Simulation summary

Al2As2GeSi [#156]
functional: r2SCAN
theoretical Eg: 1.31 eV